{"compound": "defect complex V_O + 2 F near the heterointerface of an amorphous Al₂O₃ film on amorphous InGaZn₄O₇", "system": "0.2 Å into the amorphous Al2O3 from interface 1", "method": "DFT-HSE06", "remark": "one site in one model; shallow levels aren't counted", "stable charge with the Fermi level at the VBM of amorphous InGaZn4O7 [e]": 2, "stable charge with the Fermi level at the CBM of amorphous InGaZn4O7 [e]": 0.00}
{"compound": "interstitial O near the a-HfO₂/a-InGaZn₄O₇ interface", "system": "4.3 Å into the amorphous HfO2 from interface 1, bonded to 2 Hf + 1 O at charge +2, bonded to 3 Hf at charge -2", "method": "DFT-HSE06", "remark": "one site in one model; shallow levels aren't counted", "stable charge with the Fermi level at the VBM of amorphous InGaZn4O7 [e]": 2, "stable charge with the Fermi level at the CBM of amorphous InGaZn4O7 [e]": -2}